r2SCAN+U gives BaFe4O7 [P6_3/m, No. 176] (at a temperature of 600 K) a cubic anharmonic force as a percentage of the harmonic force at classical thermal displacements of 25, a percent of heat-carrying phonon scattering due to four-phonon processes of 12 and a percentage contribution of tunneling to thermal conductivity of 24.